r2SCAN on r2SCAN+rVV10 geometries gives a Hf atom (bonded to O and 11 C, and to O of the surface) of intact adsorbed Hf(MeCp)2Me(OMe) on OH-terminated m-HfO2(-111) (terminal OH: 2.3 nm⁻², bridging OH: 2.3 nm⁻²) (surface concentration Γ = 0.76 nm⁻²) a Bader charge of Hf (ground state) of 2.22 e, a Bader charge of Hf (with the core hole, counting its charge) of 2.10 e and an adsorbate's gain of Bader electrons with the core hole (which overstates the charge transfer) of 0.14.